DFT results

4H-SiC, B replacing C (B_C), polytype 4H, cubic (k) C site, charge state -1, N_def = 1E20 cm^-3, carrier scattering of phonons omitted; PBEsol (partly with r2SCAN force constants) + T-matrix and Boltzmann transport (remark: the same calculation in r2SCAN missed its lab check on dopants that give free carriers; the defect's scattering is probably a little low; the change in the bonds probably reaches beyond the atoms calculated); mean phonon scattering rate at 2 THz due solely to defect-induced IFC changes: 0.016 ns⁻¹; mean phonon scattering rate at 3 THz due solely to defect-induced IFC changes: 0.079 ns⁻¹; mean phonon scattering rate at 4 THz due solely to defect-induced IFC changes: 0.26 ns⁻¹; mean phonon scattering rate at 6 THz due solely to defect-induced IFC changes: 1.8 ns⁻¹; mean phonon scattering rate at 8 THz due solely to defect-induced IFC changes: 15 ns⁻¹; mean phonon scattering rate at 12 THz due solely to defect-induced IFC changes: 19 ns⁻¹
cubic diamond (C), substitutional Ce impurity (Ce_C), 1×10²⁰ cm⁻³ of defects in the +2 charge state, neglecting phonon-carrier scattering; HSE06 (partly with r2SCAN force constants) + T-matrix and Boltzmann transport (remark: the same calculation in r2SCAN missed its lab check on dopants that give free carriers; from a small supercell, whose images affect the defect strongly); mean phonon scattering rate at 4 THz due solely to defect-induced IFC changes: 0.35 ns⁻¹; mean phonon scattering rate at 6 THz due solely to defect-induced IFC changes: 1.8 ns⁻¹; mean phonon scattering rate at 8 THz due solely to defect-induced IFC changes: 6.3 ns⁻¹; mean phonon scattering rate at 12 THz due solely to defect-induced IFC changes: 51 ns⁻¹; mean phonon scattering rate at 16 THz due solely to defect-induced IFC changes: 200 ns⁻¹; mean phonon scattering rate at 24 THz due solely to defect-induced IFC changes: 140 ns⁻¹
beta-Ga2O3 (C2/m), N on O's site, threefold (two tetrahedral Ga neighbors) O site, neutral, 1 unpaired electron, 1e20 defects/cm³; r2SCAN + T-matrix and Boltzmann transport (remark: this method missed its lab check; leaves out scattering by the defect's spin or reorientation); mean phonon scattering rate at 1.5 THz due solely to defect-induced IFC changes: 0.095 ns⁻¹; mean phonon scattering rate at 2 THz due solely to defect-induced IFC changes: 0.32 ns⁻¹; mean phonon scattering rate at 3 THz due solely to defect-induced IFC changes: 1.3 ns⁻¹; mean phonon scattering rate at 4 THz due solely to defect-induced IFC changes: 6.8 ns⁻¹; mean phonon scattering rate at 6 THz due solely to defect-induced IFC changes: 22 ns⁻¹